Calculated properties

[HISS] Al4 Pt2 V1 (No. 166), under uniaxial strain of +3% in the [1-100] direction (remark: not the ground state): density of electronic states g(E) within roughly 0.4 eV on either side of the Fermi level = 0.273 states/eV per atom
[r2SCAN+D3(BJ)] Sc3TeS2 (P-3m1), -1.5% biaxial strain in the (0001) plane: density of electronic states g(E) within roughly 0.4 eV on either side of the Fermi level = 0.545 states/eV per atom, strain energy = 4.176 meV atom⁻¹, mean biaxial stress (tension positive) = -1.960 GPa
[DFT-HSE06] Ba2 La1 O6 Ta1 (No. 148), under uniaxial strain of -0.75% in the [1-100] direction (remark: doubtful: the cells may differ in a second way, such as a distortion that only some of them made, so their differences needn't come from the stated change): theoretical bandgap = 5.10 eV
[DFT-r2SCAN] YAG (Y3Al5O12) (No. 230): theoretical lowest direct band-gap energy E_dir = 5.100 eV [experimental value: band gap = 6.5 eV]
[PET-OMat-S (machine-learned potential)] Fe4 Mn1 Ni1 Pd2 (No. 123), under uniaxial strain of -1.2% in the [100] direction: volume per atom = 12.4 A^3/atom
[SCAN0] Be1 Ge1 Li1 Na1 Se4 (No. 82), under uniaxial strain of -0.5% in the [001] direction: theoretical lowest direct band-gap energy E_dir = 4.316 eV
[DFT-HSE06] As2 Ba1 O8 Ti1 (No. 147), (0001) in-plane biaxial strain of +1.5%: theoretical lowest direct band-gap energy E_dir = 4.720 eV, strain energy = 1.031 meV atom⁻¹, mean biaxial stress (tension positive) = 0.913 GPa
[DFT-HSE06] Co4 Cu1 Zr1 (No. 216), noncoplanar tetrahedral spin state: density of electronic states g(E) within roughly 0.2 eV on either side of the Fermi level = 0.409 states/eV per atom, max. atomic spin moment ms = 1.411 μB
[DFT-HSE06] Ti4TaC5 (I4/m) (remark: without LO-TO splitting): highest optical phonon frequency at Γ = 728 1/cm
[DFT-r2SCAN] O2 Sb1 Ti3 (No. 164): density of electronic states g(E) within roughly 0.2 eV on either side of the Fermi level = 0.795 states/eV per atom
[SevenNet-l3i5 (machine-learned potential)] Co4 Fe1 Ni8 (No. 12): G_VRH = 97.89 GPa, Young's modulus (Voigt–Reuss–Hill average) = 255.6 GPa, isotropic Poisson ratio (VRH) = 0.305, longitudinal wave velocity of the polycrystalline aggregate = 6.229 km s⁻¹, speed of sound (shear waves, polycrystal) = 3.297 km s⁻¹, Debye temperature from elastic constants = 496.4 K
[DFT-PBEsol] F2 Sn1 Sr3 (No. 63), P = 1 GPa: volume per atom = 26.3 A^3/atom
[DFT-PBEsol] Co1 Cr2 Se4 (No. 12), (001) in-plane biaxial strain of +1.5%: largest Se–ligand distance in the first coordination shell = 2.568 Å, relative change in the (001) interplanar spacing = -1.156 %
[SCAN+rVV10] S1 Te1 Y1 (No. 8): theoretical bandgap = 1.40 eV
[DFT-HSE06] Fe13 Ge3 (No. 221), (001) in-plane biaxial strain of +0.75%: theoretical bandgap = 0.00 eV
[SevenNet-l3i5 (machine-learned potential)] Au7Ni2 (P-31m), -0.5% uniaxial strain along [1-100]: strain energy = 0.098 meV atom⁻¹, axial stress under uniaxial loading (tensile positive) = -0.378 GPa
[DFT-HSE06] Fe1 Ge4 Ni1 Y2 (No. 38): ΔEf = -0.48 eV/atom
[DFT-HSE06] Ba1 Li4 Sb2 (No. 166), under +2.25% shear between [0001] and [11-20]: threshold energy for strong absorption (10 per micrometer) = 2.043 eV, optical reflectance for 589 nm light = 36.63 %, index of refraction n for 589 nm light = 3.945, 589 nm extinction coefficient = 0.670, index of refraction n for 193 nm light = 1.004, 193 nm extinction coefficient = 1.960
[DFT-PBEsol] K1 O2 Sm1 (No. 166): volume per atom = 16.6 A^3/atom
[DFT-HSE06] B1 Co6 Ta2 (No. 225), ferromagnetically ordered: density of electronic states g(E) within roughly 0.2 eV on either side of the Fermi level = 0.247 states/eV per atom, spin polarisation near the Fermi level = 72.08 %, max. atomic spin moment ms = 0.843 μB
[rev-vdW-DF2] In1 Sb4 Te7 (No. 164), (0001) in-plane biaxial strain of +1.6%: density of electronic states g(E) within roughly 0.4 eV on either side of the Fermi level = 0.288 states/eV per atom, strain energy = 2.807 meV atom⁻¹, mean biaxial stress (tension positive) = 0.795 GPa
[DFT-r2SCAN] Sb2 Zn3 (No. 12), biaxially strained by +2.4% in the (010) plane, cell otherwise fixed: strain energy = 7.918 meV atom⁻¹, mean biaxial stress (tension positive) = 2.081 GPa
[DFT-HSE06] Al1 Cu3 In2 Pt6 (No. 12): theoretical bandgap = 0.00 eV
[DFT-PBEsol] B4 Cr1 Y1 (No. 65): ΔEf = -0.71 eV/atom